Compound  System  Method  Remark  Ground-state IAO charge of Hf [e]
a-HfO₂/a-In₃GaZn₂O₈ stack  Hf atom (bonded to 7 O at 2.05 to 2.52 Å; 4.7 Å from the defect's centre; 0.7 Å into the amorphous HfO2 from the interface) at an O vacancy with added H (charge +3; 1.1 Å into the amorphous In3GaZn2O8 from the interface) in a stack  HSE06  one small model of the interface; includes a wider rearrangement of the stack; atoms move off their sites; the passivant doesn't stay bonded at the defect  1.55